wurtzite Al0.67Sc0.33N(0001) sandwiched between short-circuited Ru(0001) electrodes (8 cation planes thick, ordered alloy with zigzag chains of the rarer cation, hcp Ru strained to fit the film, abrupt single-domain model, with 2/3 N added for each outermost cation at its top interface, polarized away from the top interface) was studied in LDA on r2SCAN+rVV10 geometries (remark: not checked against measurements; includes any change in the interface's reconstruction), where its energy change from the stoichiometric interface (relative to N2 at 0 K, uncorrected) equals 0.14 eV per N added.